First-principles data

| compound | case | method | remark | lower end of the band's harmonic frequency range [cm⁻¹] | ν̃_harm of the band's highest-wavenumber component [cm⁻¹] |
|---|---|---|---|---|---|
| α-cristobalite SiO$_2$(101) slab bearing 4.9 single silanols (≡Si-OH) per square nanometer of surface | band of the umbrella of CH3 bonded to O (3 modes per cell) at the reacting site after the step Hf-O-H* + Ti(OMe)4 → Hf-O-Ti(OMe)3* + MeOH (earlier: HfCl4 binds at O-H and loses Cl as HCl, then H2O replaces the grafted group's Cl with OH, releasing HCl (three times)), cell area 1.6 nm² | r2SCAN+rVV10 | such values missed their lab check in r2SCAN+rVV10; the product may have lower forms | 1460 | 1466 |